According to Boltzmann equation in the hybrid HSE06, CrVO4-type VPO$_4$ (temperature: 600) has a phonon ⟨Γ/ω⟩ at 600 K (HSE06, BTE) of 2.06 % and a HSE06 BTE fraction of phonon thermal conductivity arising from intermode tunneling at 600 K of 4.49 %.
According to Boltzmann equation in the hybrid HSE06, Ruddlesden-Popper Ca$_3$Ti$_2$O$_7$ has a phonon ⟨Γ/ω⟩ at 600 K (HSE06, BTE) of 8.84 %.